Computed values

According to HSE06, beryllium on the gallium site (BeGa) in β-gallia (in its lowest form at each charge) (remark: the supercell may bias an open shell's anisotropy; not checked against measurements) has an ε(0/-1) − E_VBM at ΔV/V = -1.5% (hydrostatic) of 1.192 eV, an ε(0/-1) − E_VBM at ΔV/V = +1.5% (hydrostatic) of 1.216 eV, a thermodynamic transition level ε(0/-1) relative to the valence band maximum under -2% biaxial strain in the (001) plane of 1.271 eV, a thermodynamic transition level ε(0/-1) relative to the valence band maximum under +2% biaxial strain in the (001) plane of 1.047 eV, an ε(0/-1) − E_VBM under [100] uniaxial stress at -1% strain of 1.219 eV and an ε(0/-1) − E_VBM under [100] uniaxial stress at +1% strain of 1.184 eV.
According to HSE06, O on C's site next to a vacancy of Si in 4H-SiC (P63mc) (in its lowest form at each charge) (remark: not checked against measurements) has an ε(0/-1) − E_VBM at ΔV/V = -1.5% (hydrostatic) of 2.012 eV, an ε(0/-1) − E_VBM at ΔV/V = +1.5% (hydrostatic) of 1.981 eV, a thermodynamic transition level ε(0/-1) relative to the valence band maximum under -2% biaxial strain in the (001) plane of 1.879 eV, a thermodynamic transition level ε(0/-1) relative to the valence band maximum under +2% biaxial strain in the (001) plane of 1.904 eV, a (0/-1) charge transition level above the VBM at -1% strain under uniaxial stress along [100], most favorable defect orientation of 1.924 eV and a (0/-1) charge transition level above the VBM at +1% strain under uniaxial stress along [100], most favorable defect orientation of 1.959 eV.